amorphous In-Ga oxide (In:Ga = 2:1), Ga atom (bonded to 4 O; 3.14 Å from the defect) at an O vacancy (charge +2; the missing O was bonded to 1 In and 2 Ga; nearest metals Ga at 2.3 Å, Ga at 2.4 Å, In at 2.4 Å, Ga at 3.1 Å and Ga at 3.1 Å) | r²SCAN (remark: not checked against measurements; a learned potential made the glass; the structure isn't a minimum in HSE06; includes a lasting rearrangement of the glass; without the cell's charged background, about 0.2 eV higher per unit of positive charge; with the core hole its sign may differ) | initial-state ΔBE(Ga 1s) vs. the Ga mean in the defect-free film: -0.25 eV | defect-induced initial-state shift in the Ga 1s binding energy of the same atom: 0.07 eV
dissociative ionization of gaseous Nb(OH) by electron impact yielding Nb⁺ + OH + 2 e⁻ | B2GP-PLYP-D3(BJ)//ωB97X-D3(BJ) (remark: not checked against measurements; an atom's spin-orbit lowering may be too small) | thermochemical threshold at 0 K: 11.44 eV
free-standing monolayer h-BN with a four-atom hole (one N and its three neighbours) whose 6 rim atoms are O-substituted, plus one adsorbed Co atom, in its adsorbed configuration | r²SCAN+rVV10 | net Bader charge of Co: 0.08 e | site-projected moment of Co (Hirshfeld scheme): 2.85 μB | total magnetic moment: 3 μB | nearest-neighbour Co–O distance: 2.23 Å
α-stannous oxide, Ru-for-Sn substitution | HSE06 | minimum Ru–O interatomic distance in charge state 0: 2.02 Å | Ru displacement from the ideal lattice site, charge state 0: 0.59 Å
alpha-quartz SiO2 [P3221], N on O's site next to P on Si's site, in its lowest form at each charge | HSE06 (remark: the supercell may bias an open shell's anisotropy; not checked against measurements) | lowest principal value of the force dipole tensor at defect charge q = +1, Fermi level at the top of the valence band (positive when it dilates the crystal): -3.9 eV | middle eigenvalue of the elastic dipole tensor, charge state +1, E_F at the valence band maximum (positive for lattice expansion): -1.7 eV | largest elastic dipole eigenvalue at charge +1, Fermi energy at the valence-band maximum (positive if the lattice expands): -0.3 eV
gas-phase dissociative ionization e⁻ + Zn(nPr) → Zn⁺ + nPr + 2 e⁻ | r²SCAN-D4//ωB97X-D3(BJ) (remark: not checked against measurements) | thermochemical threshold at 0 K: 9.95 eV
EtOH adsorbed on bare α-Al2O3(0001), molecular adsorbate, areal density 0.73 nm⁻² | RPA@PBEsol//r²SCAN+rVV10 | electronic adsorption energy ΔE_ads, exothermic negative: -1.58 eV
Hf(NMe2)4 adsorbed on bare C54-TiSi2(001), coverage 0.64 per nm², intact | r²SCAN+rVV10 (remark: not checked against measurements; the thin slab distorts; the surface is metastable, as it has a lower form) | electronic adsorption energy ΔE_ads, exothermic negative: -3.47 eV